[r²SCAN] Ag2InGaO4 (P-3m1): effective mass of electrons = 0.32 m_e
[r2SCAN+rVV10] MgCdGe2P4 (I-4) (remark: doubtful): effective mass of electrons = 0.38 m_e
[TASK] CaWSe4 (I41/a): effective mass of electrons = 0.90 m_e
[LDA] ScCd3AlO6 (R3m): effective mass of electrons = 0.24 m_e